formula  symmetry  case  experimental value  theory  remark  result
BiSb3Te5Se  -  sheet  -  DFT-PBEsol  doubtful  VBM depth below vacuum 5.03 eV
Hf3ZrO8  P-42m, #111  -  -  DFT (r2SCAN)  -  calculated maximum bandgap in the neighbourhood of the Fermi energy 4.955 eV; calculated gap between the highest occupied and lowest unoccupied levels 4.955 eV
Sr3Ca3Au2ZnHg  Amm2, #38  -  -  PET-OMAD-S (machine-learned potential)  -  formation enthalpy -0.47 eV/atom
InAlS3  R-3  neutral In vacancy, 30-atom cell  -  DFT-PBE  -  largest on-site spin moment 0.336 μB
GeSb2STe3  R3m  sheet, 2 layers  -  rev-vdW-DF2  doubtful  work function Φ 5.44 eV
Sn2SbCl  R-3m, #166  (11-20) surface, film 6.7 angstroms in thickness  -  DFT-PBE  -  mean nearest-neighbour distance 2.945 Å; vertical distance between the film's topmost and bottommost nuclei 4.551 Å; smallest interatomic separation 2.909 Å
Ni3RuPt2  C2/m, #12  Cu_Ni center (site 1 of 2), with 5.56% copper  -  DFT-PBEsol  -  lattice constant a 4.600 Å; unit-cell parameter b 7.964 Å; cell parameter along the c axis 4.422 Å; average distance from the dopant site to its 12 nearest neighbors 2.628 Å; volume change per atom 0.136 %
wurtzite AlN  -  (10-10) surface, film 10.8 angstroms in thickness  -  LAK  doubtful: it includes the strain energy of another functional's geometry  surface energy per unit area 2.32 J/m^2
FePd5  Cm, #8  -  -  EAM (force field)  -  incompressibility 191 GPa
CuPt-ordered InGaP2  R3m  (11-20) surface, 4.0 Å film  bulk InGaP2 (CuPt-ordered, R3m): band gap = 1.8 eV (298 K, approximate, spontaneously ordered sample)  HSE06@PBE  -  calculated energy band gap 2.53 eV
LaAu2Si2  I4/mmm, #139  -  -  DFT-PBE  -  D(E) averaged from about 0.4 eV below to about 0.4 eV above EF 0.291 states/eV per atom
FeW7Ni2  Amm2, #38  -  -  WC  -  net magnetic moment μ 0.20 Bohr magnetons per atom